First-principles data

- FeK2P2O6 (C2/m): r²SCAN+U E(VB) − E(VB−1) in the spin channel of the valence-band maximum 0.98 eV
- SnCuIrNi (F-43m): DFT (r2SCAN) bare plasma frequency ωpl 5.71 eV, root-mean-square Fermi velocity 5.59 ×10⁵ m/s, interconnect figure of merit ρλ 9.68 ×10⁻¹⁶ Ω m²
- EuCsSiS4 (P2_12_12_1): r²SCAN+rVV10 elastic tensor component C11 44.7 GPa, elastic tensor component C12 12.3 GPa, elastic tensor component C13 11.3 GPa, elastic tensor component C22 56.8 GPa, elastic tensor component C23 11.2 GPa, elastic tensor component C33 45.4 GPa
- Ba3Pt3Zn2 (Cmcm): DFT (r2SCAN) barium 5p occupation number per atom 6.0, barycentre of the filled part of the Ba 5p band referenced to the Fermi energy -13.81 eV, platinum 5d occupation number per atom 9.5, barycentre of the filled part of the Pt 5d band referenced to the Fermi energy -2.77 eV, zinc 3d occupation number per atom 10, barycentre of the filled part of the Zn 3d band referenced to the Fermi energy -7.45 eV